Simulation summary

formula, space group, case, method, remark, result
cubic Mg3CdTe4, No. 215, "Er incorporated on the Mg sublattice, ordered compound, μi set to the pure elements", r²SCAN+rVV10 with HSE06 band edges, the guest's 4f shell is frozen; not checked against measurements, defect formation energy at mid-gap -0.57 eV; favored charge state for the Fermi level at the gap center 1 e
hafnon (HfSiO4), -, "Ba incorporated on the Si sublattice, chemical potentials referenced to the elemental phases", HSE, not checked against measurements, defect formation energy at mid-gap 8.91 eV; favored charge state for the Fermi level at the gap center -2 e; defect formation energy at the valence band maximum (q = +3) 6.42 eV; defect formation energy at the valence band maximum (q = +1) 8.39 eV; defect formation energy at the valence band maximum (q = 0) 10.01 eV; defect formation energy at the valence band maximum (q = -2) 16.16 eV
cubic InAl3As4, No. 215, "F in an interstitial position, ordered compound, μi set to the pure elements", r²SCAN with HSE06 band edges, a lower state may be missing; not checked against measurements, defect formation energy at mid-gap -3.13 eV; favored charge state for the Fermi level at the gap center -1 e